DFT results

Ag₂Ca₈Ga (space group C2/m, no. 12)
functional: DFT (r2SCAN)
elastic constant (C44): 12.8 GPa
elastic constant (C55): 7.4 GPa
elastic constant (C66): 11.2 GPa
elastic constant (C15): -5.4 GPa
elastic constant (C25): -0.7 GPa
elastic constant (C35): -0.2 GPa

In2S3 (space group C2/m)
functional: DFT (r2SCAN)
elastic constant (C11): 73.2 GPa
elastic constant (C12): 50.6 GPa
elastic constant (C13): 47.1 GPa
elastic constant (C22): 119 GPa
elastic constant (C23): 28.3 GPa
elastic constant (C33): 107 GPa

Au₅PtSr₆ (space group Cmmm, no. 65)
functional: DFT (r2SCAN)
elastic constant (C44): 20.3 GPa
elastic constant (C55): 20.1 GPa
elastic constant (C66): 21.4 GPa

CaGePt (space group Pnma, no. 62)
functional: DFT (r2SCAN)
elastic constant (C44): 57.6 GPa
elastic constant (C55): 30.9 GPa
elastic constant (C66): 30.9 GPa

TiV (space group Pm, no. 6)
functional: DFT (r2SCAN)
elastic constant (C46): 3.4 GPa

CoNi (space group P4/nmm)
functional: DFT (r2SCAN)
elastic constant (C11): 404 GPa
elastic constant (C12): 90.6 GPa
elastic constant (C13): 171 GPa
elastic constant (C33): 312 GPa
elastic constant (C44): 154 GPa
elastic constant (C66): 59.4 GPa

Mg₂O₅W (space group Cmcm, no. 63)
functional: DFT (r2SCAN)
elastic constant (C44): 62.7 GPa
elastic constant (C55): 81.2 GPa
elastic constant (C66): 29.0 GPa

Na₂OS₂Ti (space group P2₁/c, no. 14)
functional: DFT (r2SCAN)
elastic constant (C11): 44.4 GPa
elastic constant (C12): 18.8 GPa
elastic constant (C13): 21.0 GPa
elastic constant (C22): 56.5 GPa
elastic constant (C23): 21.1 GPa
elastic constant (C33): 71.3 GPa